r2SCAN meta-GGA run on AsCr2 in #129 finished: unscreened plasma energy of free electrons = 2.90 eV, lowest plasmon = 18.26 eV, sunlight absorbed by an opaque piece = 51 %, daylight through a 10 nm film = 31 %, mean interband ε2 from 800 to 2500 nm = 28
r2SCAN meta-GGA run on CuScYZn in #216 finished: unscreened plasma energy of free electrons = 4.56 eV, lowest plasmon = 12.63 eV, plasmonic quality −ε1/ε2 at 633 nm = 0.30, sunlight absorbed by an opaque piece = 46 %, daylight through a 10 nm film = 45 %, mean interband ε2 from 800 to 2500 nm = 21
r2SCAN meta-GGA run on CuMg14Zn in #187 finished: unscreened plasma energy of free electrons = 5.91 eV, least unscreened plasma energy over polarisations = 5.79 eV, lowest plasmon = 11.16 eV, plasmonic quality −ε1/ε2 at 633 nm = 2.7, sunlight absorbed by an opaque piece = 13 %, daylight through a 10 nm film = 20 %
r2SCAN meta-GGA run on AlMnMoRu in #216 finished: unscreened plasma energy of free electrons = 2.87 eV, lowest plasmon = 19.63 eV, sunlight absorbed by an opaque piece = 39 %, daylight through a 10 nm film = 19 %, mean interband ε2 from 800 to 2500 nm = 52
r2SCAN meta-GGA run on Au2CuGe in #123 finished: unscreened plasma energy of free electrons = 6.88 eV, least unscreened plasma energy over polarisations = 6.79 eV, lowest plasmon = 11.98 eV, plasmonic quality −ε1/ε2 at 633 nm = 0.50, sunlight absorbed by an opaque piece = 30 %, daylight through a 10 nm film = 20 %
r2SCAN meta-GGA run on CuFe4Hf in #216 finished: unscreened plasma energy of free electrons = 3.56 eV, lowest plasmon = 10.68 eV, plasmonic quality −ε1/ε2 at 633 nm = 0.22, sunlight absorbed by an opaque piece = 37 %, daylight through a 10 nm film = 21 %, mean interband ε2 from 800 to 2500 nm = 58
r2SCAN meta-GGA run on ClCu6O8Y in #225 finished: unscreened plasma energy of free electrons = 1.34 eV, lowest plasmon = 12.32 eV, sunlight absorbed by an opaque piece = 73 %, daylight through a 10 nm film = 58 %, mean interband ε2 from 800 to 2500 nm = 7.4
r2SCAN meta-GGA run on AgAu2In2MgY3 in #38 finished: unscreened plasma energy of free electrons = 3.77 eV, least unscreened plasma energy over polarisations = 2.62 eV, lowest plasmon = 11.17 eV, plasmonic quality −ε1/ε2 at 633 nm = 0.21, sunlight absorbed by an opaque piece = 41 %, daylight through a 10 nm film = 26 %
r2SCAN meta-GGA run on Si2Y2Zn in #12 finished: unscreened plasma energy of free electrons = 3.02 eV, least unscreened plasma energy over polarisations = 2.86 eV, lowest plasmon = 14.95 eV, sunlight absorbed by an opaque piece = 51 %, daylight through a 10 nm film = 27 %, width of hyperbolic range = 0.00 eV
r2SCAN meta-GGA run on CuRh2Sn2 in #51 finished: unscreened plasma energy of free electrons = 4.64 eV, least unscreened plasma energy over polarisations = 3.51 eV, lowest plasmon = 13.90 eV, sunlight absorbed by an opaque piece = 45 %, daylight through a 10 nm film = 36 %, width of hyperbolic range = 0.00 eV
r2SCAN meta-GGA run on AuGeU in #194 finished: unscreened plasma energy of free electrons = 1.68 eV, lowest plasmon = 14.18 eV, sunlight absorbed by an opaque piece = 49 %, daylight through a 10 nm film = 23 %, mean interband ε2 from 800 to 2500 nm = 23
r2SCAN meta-GGA run on Sc4C2Bi in R-3m finished: unscreened plasma energy of free electrons = 3.35 eV, least unscreened plasma energy over polarisations = 1.13 eV, lowest plasmon = 7.11 eV, sunlight absorbed by an opaque piece = 51 %, daylight through a 10 nm film = 39 %, width of hyperbolic range = 0.00 eV